First-principles data

PBEsol gives InSbTe2 in R3m a minimum optical phonon frequency ω_min at the Γ point (imaginary modes negative) of 54.52 1/cm.

PBEsol+DMFT predicts that Co7Ni in Immm has a largest screened d-shell local moment in the paramagnetic phase of 0.840 μB, a maximum equal-time d-shell moment of 1.641 μB and a m*/m_band of 2.395.

r2SCAN gives a Mo atom occupying an Ir lattice site (site 1 of 2) in tetragonal FeIr3 in P4/mmm (1 of 24 replaced) (remark: doubtful: it includes the strain energy of another functional's geometry) a substitution energy of 0.0 eV.

HSE06 predicts that the (11-20) facet of rhombohedral ordered Ba0.5Sr0.5Te in R3m (7.0 Å thick film) has a calculated band gap of 2.4 eV.

rSCAN predicts that an Al atom occupying a Ni lattice site (6-fold site) in hexagonal ScNi5 in P6/mmm (10% Al-doped) has a near-Fermi-level density of states (DOS, window half-width ≈ 0.4 eV) of 0.894 states/eV per atom, a spin polarisation in the vicinity of the Fermi level of -25.66 % and a largest on-site spin moment of 0.295 μB.

GLLB-SC predicts that chalcopyrite zinc silicon arsenide has a CBM effective mass of 0.37 m_0.

r2SCAN gives orthorhombic CuBiHfS4 in Imma a lattice constant a of 7.491 Å, a lattice parameter b of 7.589 Å and a c-axis length of 10.90 Å.

PBEsol gives Li substituting for Mg in MgPtAgGa in F-43m (1 in 8) a substitution energy of 0.0 eV.

MS-PBEl predicts that Sc substituting for Hf (site 2 of 3) in Hf3TaAl2C2 in P3m1 (1 in 12) (remark: doubtful: it includes the strain energy of another functional's geometry) has a substitution energy of 0.6 eV.

SOGGA gives a neutral Mg vacancy (next to 3 Ga, 3 In and 8 Mg) in trigonal Mg7In2Ga in P3m1 (supercell size: 40 atoms, reference: pure elements) a formation energy E_f of 0.1 eV.

r2SCAN predicts that orthorhombic MgHfAs in Fmmm has a bulk modulus K of 87 GPa.

BEEF-vdW predicts that the (11-20) surface of MgCd4S2Te3 in R3m (8.8 Å film) has an ionization potential of 5.8 eV.

AM05 gives the (10-10) facet of hexagonal Ti3Cu4Si2 in P-62m (20.9 Å thick film) a near-Fermi-level density of states (DOS, window half-width ≈ 0.2 eV) of 0.542 states/eV per atom.

rev-vdW-DF2 predicts that the (100) facet of tetragonal CaPt2GaSi in P4/nmm (6.2 Å thick film) (remark: doubtful) has a work function of 4.1 eV.

PBEsol gives a slab model of the (10-10) surface of Mn3Cu4Ge2 (thickness ≈ 12 Å, indices referred to the ordered cell, Ni substituted for the outermost Cu) an average distance from each atom to its closest neighbor of 2.442 Å, a thickness between the outermost atoms of 10.15 Å and a nearest-neighbor distance between a substituted site and the rest of the film of 2.427 Å.

r2SCAN+rVV10 gives a Sb atom occupying a Te lattice site (site 3 of 3) in trigonal SnGe2Te3 in P3m1 (16.7% Sb-doped) a lattice constant a of 4.203 Å, a c-axis length of 11.03 Å, a mean distance between the dopant and its 3 nearest neighbours of 2.753 Å and a change in average atomic volume of -2.988 %.